First-principles data

Q: What does DFT (r2SCAN) give for NiAs-type ScTe (wavelength: 633, thickness: 10)?
A: The least plasma energy over polarisations is 2.66 eV, the ratio of the second-greatest to the greatest of the three principal plasma energies is 0.68, the width of the clear window above the lowest plasmon is 0.00 eV, the reflectance at 633 nm is 25 %, the plasmonic quality −ε1/ε2 at 633 nm is 0.00 and the lightness L* is 53.

Q: What does DFT (r2SCAN) give for tetragonal Dy₂CO in I4₁/amd, tetragonal?
A: The energy of formation is -2.00 eV per atom.

Task: estimate the DFT (r2SCAN) result for PuFeAl in P-62m (remark: the magnetic order is undecided).
Answer: net moment 1.11 μB per atom

Task: estimate the r²SCAN+rVV10 result for Ba10Bi4O3 in I4/mmm.
Answer: shear modulus 21 GPa and Young's modulus 53 GPa

Task: estimate the r²SCAN+rVV10 result for Hf2ZrO in Cc.
Answer: shear modulus 80 GPa and Young's modulus 205 GPa

Task: estimate the G0W0@r²SCAN, before the exciton result for orthorhombic Ga₂MgGeN₄ in Pmn2₁, orthorhombic.
Answer: calculated band gap by G0W0, before the exciton 3.99 eV

Q: What does DFT (r2SCAN) give for the (11-1) surface of Cr3Rh7 in C2/m?
A: The surface energy is 2.55 J/m².

Task: estimate the DFT (r2SCAN) result for trigonal ordered Ge₀.₅Si₀.₅O₂ in P3₁21, trigonal.
Answer: density 3.50 g/cm³, energy above competing phases 49 meV/atom and cohesive energy 5.66 eV/atom

Q: What does r²SCAN+rVV10 give for orthorhombic TlHgBa₃ in Cmcm, orthorhombic?
A: The highest plasma frequency of any direction is 3.02 eV.

Task: estimate the r²SCAN+U result for tetragonal MnNi₁₈O₂₀ in I4/mmm, tetragonal.
Answer: bulk modulus 201 GPa

Q: What does TASK give for AlS in R3m?
A: The calculated excess of the least direct gap over the band gap in TASK is 1.09 eV.

Q: What does DFT (r2SCAN) give for tetragonal Ru₃NiCe₂Si₄ in P4̄m2, tetragonal?
A: The density is 7.47 g/cm³, the energy above competing phases is 34 meV/atom, the cohesive energy is 5.90 eV/atom and the states at Fermi level is 0.61 per eV per atom.